Calculated properties

At the HSE06 level, gadolinium at the bismuth position in orthorhombic strontium bismuth tantalum oxide (space group #36) (remark: this charge state isn't settled) shows a nearest-neighbour distance d<sub>NN</sub> of Gd (neighbour: O), charge +4 of 2.26 Å, a magnitude of the Gd displacement from its lattice site for defect charge +4 of 0.97 Å, a nearest-neighbour distance d<sub>NN</sub> of Gd (neighbour: O), charge 0 of 2.26 Å and a magnitude of the Gd displacement from its lattice site for defect charge 0 of 0.06 Å.